First-principles data

In the lab, Si3N4 (phase not stated) shows a mean surface energy of 1.8 J/m² (clean powder surface).
Task: estimate the DFT (r2SCAN) result for a (21-31)-oriented surface of alpha-Si3N4 (remark: may be polar).
Answer: E_surf 3.02 J/m^2